First-principles data

According to r2SCAN, substitutional hafnium on the zinc site in IGZO (R3m) (ordered structure, +2 charge state) has an on-site force constant of Hf (softest direction) of 30.0 eV/Å², an on-site force constant of Hf (intermediate direction) of 32.6 eV/Å² and an on-site force constant of Hf (stiffest direction) of 32.6 eV/Å². At the one-shot HSE06 on r2SCAN+rVV10 orbitals and geometries level, a free-standing rock-salt (Fm-3m) MgO(110) slab with 16 cation layers (pristine surface) (remark: not checked against measurements; the k-mesh can miss a band edge) shows an electron affinity (from the bulk band edge, mean of both faces) of 0.01 eV.